Computed values

| compound | system | theory | remark | mean ICOHP of the intact back bonds to Ga before the modification (surface As bonded to 1 H of the added atoms) [eV] | mean ICOHP of the intact back bonds to Ga after the modification (surface As bonded to 1 H of the added atoms) [eV] |
|---|---|---|---|---|---|
| H-covered GaAs(110) at a coverage of 13.3 H atoms/nm², starting from the clean surface | in-plane supercell area: 1.35 nm2 | r2SCAN+rVV10 | a rebuilt layer, which a real surface needn't reach; from a provisional projection | -5.19 | -4.94 |